Calculated properties

PBEsol run on TiSi3C4 in P3m1 finished: hole effective mass (harmonic mean over directions) = 0.724 m₀, Hill shear modulus = 91.04 GPa, VRH Young's modulus = 237.8 GPa, elastic constant C11 = 414.4 GPa, elastic constant C12 = 111.6 GPa
LDA run on Sn3SSe5 in R3 finished: hole effective mass (harmonic mean over directions) = 0.820 m₀